First-principles data

DFT-HSE06 run on Zn₂SnSiAs₄ (I4̄2m), (101)-oriented surface, As termination above Zn, from the bulk band edges finished: electron affinity = 4.31 eV
r2SCAN+rVV10 run on AgMg₂InSe₄ (silver magnesium indium selenide) (I4̄2m), (110)-oriented surface, Mg₂Se₂ termination above AgInSe₂, from the bulk band edges finished: electron affinity = 4.41 eV